DFT results

6-layer WS2 in AbA BcB CaC BcB CaC BcB stacking, stacking listed bottom to top, anions in uppercase by rev-vdW-DF2 (remark: not checked against measurements) -> lattice constant (fixed at the lone layer's) 3.170 Å, electrostatic potential step (vacuum above minus below) -61.0 mV, out-of-plane 2D polarization (positive upward) -0.540 pC/m